Simulation summary

Ga4C3 [R-3m], ε_biax = +0.8% in the (0001) plane
functional: DFT (r2SCAN)
strain energy per atom: 2.007 meV/atom
average in-plane stress (σ_xx + σ_yy)/2 (tensile > 0): 3.214 GPa

GaAl2N3 [P63mc], ε_biax = -1% in the (0001) plane
functional: DFT (PBEsol)
strain energy per atom: 3.181 meV/atom
average in-plane stress (σ_xx + σ_yy)/2 (tensile > 0): -4.664 GPa

InPS4 [I-4], +1.5% axial strain in the [001] direction
functional: DFT (PBEsol)
strain energy per atom: 0.240 meV/atom
uniaxial stress (tension positive): 0.225 GPa

CuAlSnSe4 [I-4], ε_biax = +2% in the (001) plane
functional: DFT (LDA)
strain energy per atom: 3.156 meV/atom
average in-plane stress (σ_xx + σ_yy)/2 (tensile > 0): 1.065 GPa

hexagonal CdTe, +1% strain along the [0001] axis, no transverse cell relaxation
functional: DFT (r2SCAN)
strain energy per atom: 0.757 meV/atom
uniaxial stress (tension positive): 0.683 GPa

phi-AgIn2 [I4/mcm], ε_biax = -1% in the (001) plane
functional: DFT (r2SCAN)
remark: doubtful: the k-mesh, or the interpolation on it, may be too coarse
strain energy per atom: 1.518 meV/atom

SrLi2GeS2Se2 [C2], -1% biaxial strain in the (001) plane
functional: DFT (PBEsol)
strain energy per atom: 1.179 meV/atom
average in-plane stress (σ_xx + σ_yy)/2 (tensile > 0): -0.872 GPa

MgCdO2 [R-3m], -1% biaxial strain in the (0001) plane
functional: DFT (PBEsol)
strain energy per atom: 2.062 meV/atom
average in-plane stress (σ_xx + σ_yy)/2 (tensile > 0): -2.788 GPa

TiSiO4 [I-4], +1% biaxial strain in the (001) plane
functional: DFT (PBEsol)
strain energy per atom: 0.981 meV/atom
average in-plane stress (σ_xx + σ_yy)/2 (tensile > 0): 0.847 GPa

zinc-blende ZnTe, +2.4% strain along the [001] axis, no transverse cell relaxation
functional: bond-order (force field)
strain energy per atom: 3.650 meV/atom
uniaxial stress (tension positive): 1.726 GPa

Sr2PtPd3 [R-3m], -1.6% biaxial strain in the (10-10) plane
functional: PET-MAD-S 1.6 (machine-learned potential)
strain energy per atom: 5.425 meV/atom
average in-plane stress (σ_xx + σ_yy)/2 (tensile > 0): -2.705 GPa

rock-salt InN [Fm-3m], -2.4% biaxial strain in the (110) plane, other dimensions held
functional: rSCAN
strain energy per atom: 22.22 meV/atom
average in-plane stress (σ_xx + σ_yy)/2 (tensile > 0): -12.26 GPa

SnSi5 [Imm2], -4.5% strain along the [001] axis, no transverse cell relaxation
functional: GFN1-xTB (tight binding)
strain energy per atom: 19.20 meV/atom
uniaxial stress (tension positive): -5.991 GPa

GaAl2As3 [I-4m2], ε_biax = +2.4% in the (110) plane
functional: DFT (r2SCAN)
strain energy per atom: 9.452 meV/atom
average in-plane stress (σ_xx + σ_yy)/2 (tensile > 0): 2.695 GPa

Rb2PdH6 [Fm-3m], +0.8% axial strain in the [110] direction
functional: DFT (LDA)
strain energy per atom: 0.028 meV/atom
uniaxial stress (tension positive): 0.166 GPa

Ga2O3 [R3m], ε_biax = -0.5% in the (0001) plane
functional: optB88-vdW
strain energy per atom: 0.745 meV/atom
average in-plane stress (σ_xx + σ_yy)/2 (tensile > 0): -2.207 GPa

LaPdGe2Si [I4mm], ε_biax = +2% in the (100) plane
functional: HISS
remark: doubtful
strain energy per atom: 8.477 meV/atom

Nb2FePtSn2 [I-42d], -3% biaxial strain in the (100) plane
functional: PET-OMat-S (machine-learned potential)
strain energy per atom: 30.24 meV/atom
average in-plane stress (σ_xx + σ_yy)/2 (tensile > 0): -8.541 GPa

In3AlP2As2 [P3m1], -4.5% strain along the [1-100] axis, no transverse cell relaxation
functional: DFT (r2SCAN)
strain energy per atom: 19.32 meV/atom
uniaxial stress (tension positive): -5.466 GPa

BaSbO3 [R-3], ε_biax = -0.75% in the (11-20) plane
functional: DFT (r2SCAN)
strain energy per atom: 1.013 meV/atom
average in-plane stress (σ_xx + σ_yy)/2 (tensile > 0): -1.565 GPa

CdZn3Se2Te2 [Pm], ε_biax = -3.6% in the (010) plane
functional: DFT (PBEsol)
strain energy per atom: 20.85 meV/atom
average in-plane stress (σ_xx + σ_yy)/2 (tensile > 0): -3.498 GPa

PtS2 [P63mc], ε_biax = -0.8% in the (0001) plane
functional: PET-OMAD-S+D3(BJ) (machine-learned potential)
remark: doubtful: it relaxed to a cell whose proportions differ from the given one's by over 8%
strain energy per atom: 1.416 meV/atom
average in-plane stress (σ_xx + σ_yy)/2 (tensile > 0): -1.658 GPa

InAlGa2TeSe3 [Cm], ε_biax = +1.6% in the (100) plane
functional: PET-MAD-S 1.6+D3(BJ) (machine-learned potential)
strain energy per atom: 3.929 meV/atom
average in-plane stress (σ_xx + σ_yy)/2 (tensile > 0): 1.418 GPa

K2NaInI4 [P2/m], -0.75% axial strain in the [010] direction
functional: mBEEF
strain energy per atom: 0.126 meV/atom
uniaxial stress (tension positive): -0.098 GPa